Simulation summary

| Compound | Case | Method | Remark | Adsorption energy for molecular (undissociated) adsorption, negative if favorable [eV] |
|---|---|---|---|---|
| bare tungsten(110) | benzenethiol adsorbed, 1.13 nm² supercell | optB88-vdW//r2SCAN+rVV10 | not checked against measurements | -2.94 |
| OH-terminated amorphous SiO2 (4.1 OH nm⁻²) | tricarbonyl(cycloheptatriene)molybdenum adsorbed on a full inhibitor layer of acetic acid (bound by AcOH + OH* → C2H3O2* + H2O; 3.4 per nm²), less one molecule per cell,, 1.45 nm² supercell | HSE06-D3(BJ)//r2SCAN+rVV10 | not checked against measurements; one patch of a glass that a learned potential made; the slab has a lower form | -0.85 |
| OH-terminated amorphous HfO2 (6.7 OH nm⁻²) | HfI4 adsorbed on a full inhibitor layer of (dimethylamino)trimethylsilane (bound by SiMe3(NMe2) + H* → SiC3H9* + C2H7N; 2.5 per nm²), less one molecule per cell,, 1.19 nm² supercell | ωB97M-V//r2SCAN+rVV10 | not checked against measurements; includes a rearrangement of the surface; it binds more strongly between the inhibitors; one patch of a glass that a learned potential made | -1.86 |
| amorphous Si3N4 with 4.3 NH2 and 4.3 NH per 100 Å² of surface | MoCl5 adsorbed on a full inhibitor layer of 2,2,6,6-tetramethyl-3,5-heptanedione (enol) (bound by Hthd + NH2* → C11H19O2* + NH3; 1.7 per nm²), less one molecule per cell,, 1.16 nm² supercell | optB88-vdW//r2SCAN+rVV10 | not checked against measurements; one patch of a glass that a learned potential made; the adsorbed precursor is ionized, so this holds only at about one per cell; the reference layer relaxed to a lower form; the slab has a lower form | -1.33 |
| amorphous Al2O3 with 7.2 OH per nm² | bis(cyclopentadienyl)dihydridomolybdenum adsorbed, 1.11 nm² cell | optB88-vdW//r2SCAN+rVV10 | not checked against measurements; one patch of a glass that a learned potential made; the slab has a lower form | -1.26 |
| bare TiN(100) | tetrakis(dimethylamido)hafnium adsorbed on a full inhibitor layer of pyridine (bound by pyridine → C5H4N* + ½ H2; 4.5 per nm²), 1.78 nm² cell | optB88-vdW//r2SCAN+rVV10 | not checked against measurements | -0.86 |
| bare ruthenium(0001) | (2,4-dimethylpentadienyl)(ethylcyclopentadienyl)ruthenium adsorbed on a full inhibitor layer of trimethoxy(propyl)silane (bound by Si(nPr)(OMe)3 → SiC6H15O3* + ½ H2; 1.9 per nm²), less one molecule per cell,, 1.57 nm² supercell | r2SCAN+rVV10 | not checked against measurements | -1.25 |
| bare copper(111) | ethanethiol adsorbed, 0.88 nm² supercell | rev-vdW-DF2//r2SCAN+rVV10 | this method missed its lab check on desorption | -0.74 |